Ag₄Cu (110) surface (space group P4/mmm), 8.1 Å film / LDA (VWN) (remark: doubtful) / D(E) averaged from about 0.2 eV below to about 0.2 eV above EF: 0.272 states/eV per atom
TiW3 (space group R-3m), (0001) surface, 4.6 Å film / PBEsol / D(E) averaged from about 0.2 eV below to about 0.2 eV above EF: 1.365 states/eV per atom
Ti₃Ru₂Au (110) surface (space group P4/mmm), 8.6 Å film / PBEsol / D(E) averaged from about 0.2 eV below to about 0.2 eV above EF: 0.934 states/eV per atom
ScZr₂Zn₅ (100) surface (space group I4/mmm), 4.4 Å film / PBEsol / D(E) averaged from about 0.2 eV below to about 0.2 eV above EF: 0.982 states/eV per atom
TiRhGe (11-20) surface (space group P6₃/mmc), 8.6 Å film / LDA / D(E) averaged from about 0.2 eV below to about 0.2 eV above EF: 0.867 states/eV per atom
ScInO (space group R-3m), (10-11) surface, 11.8 Å film / r²SCAN (remark: doubtful) / D(E) averaged from about 0.2 eV below to about 0.2 eV above EF: 0.246 states/eV per atom
NiAgCu₂Al₆ (11-20) surface (space group P3m1), 4.1 Å film / HSE06 / D(E) averaged from about 0.2 eV below to about 0.2 eV above EF: 0.278 states/eV per atom
Zr₅Al₃ (101) surface (space group I4/mcm), 12.0 Å film / r2SCAN+SOC / D(E) averaged from about 0.2 eV below to about 0.2 eV above EF: 1.155 states/eV per atom